Compound  Space group  Theory  Zn quadrupolar coupling constant CQ (absolute value) [MHz]  Position of the highest-frequency peak in the zinc NQR spectrum [MHz]  Principal EFG component Vzz at the Sn site [×10²¹ V/m²]  EFG asymmetry (Sn)
MgAu4Zn2Sn  R-3m  r²SCAN  15.0  4.49  8.16  0.00